DFT results

cubic rhodium aluminide [Pm-3m, #221], Au impurity, Δμi ≤ 0 and vacancy E_f ≥ 0 as the only bounds on the rich limits, no limits from other compounds | r²SCAN (remark: this method missed its lab check) | equilibrium activation energy Q for diffusion via Al vacancies in the Rh-rich limit, measured from its lowest-energy site 2.76 eV | Q (V_Al mechanism, equilibrium, Al-rich, from the most stable site) 6.21 eV
cubic purple plague [Fm-3m, #225], Li impurity, Δμi ≤ 0 and vacancy E_f ≥ 0 as the only bounds on the rich limits, no limits from other compounds | optB86b-vdW on r2SCAN geometries (remark: the same calculation in r2SCAN missed its lab check) | equilibrium activation energy Q for diffusion via Al vacancies in the Au-rich limit, measured from its lowest-energy site 1.98 eV | Q (V_Al mechanism, equilibrium, Al-rich, from the most stable site) 2.64 eV
tetragonal Ru2Al3 [I4/mmm, #139], Ca impurity, Δμi ≤ 0 and vacancy E_f ≥ 0 as the only bounds on the rich limits, no limits from other compounds | PBEsol on r2SCAN geometries (remark: the same calculation in r2SCAN missed its lab check; this route is in doubt) | equilibrium activation energy Q for diffusion via Al vacancies in the Ru-rich limit, measured from its lowest-energy site 2.98 eV | Q (V_Al mechanism, equilibrium, Al-rich, from the most stable site) 5.30 eV
cubic OsAl [Pm-3m, #221], Mo impurity, Δμi ≤ 0 and vacancy E_f ≥ 0 as the only bounds on the rich limits, no limits from other compounds | r²SCAN (remark: this method missed its lab check) | equilibrium activation energy Q for diffusion via Al vacancies in the Os-rich limit, measured from its lowest-energy site 7.35 eV | Q (V_Al mechanism, equilibrium, Al-rich, from the most stable site) 8.62 eV
cubic platinum dialuminide [Fm-3m, #225], Cd impurity, Δμi ≤ 0 and vacancy E_f ≥ 0 as the only bounds on the rich limits, no limits from other compounds | r²SCAN (remark: this method missed its lab check) | equilibrium activation energy Q for diffusion via Al vacancies in the Pt-rich limit, measured from its lowest-energy site 1.85 eV | Q (V_Al mechanism, equilibrium, Al-rich, from the most stable site) 4.16 eV
trigonal Ni2Al3 [P-3m1, #164], W impurity, Δμi ≤ 0 and vacancy E_f ≥ 0 as the only bounds on the rich limits, no limits from other compounds | r²SCAN (remark: this method missed its lab check) | equilibrium activation energy Q for diffusion via Al vacancies in the Ni-rich limit, measured from its lowest-energy site 3.10 eV | Q (V_Al mechanism, equilibrium, Al-rich, from the most stable site) 4.42 eV